DFT results

Within HSEsol, WMoO6 [Pm] is found to have a computed smallest direct gap of 3.694 eV.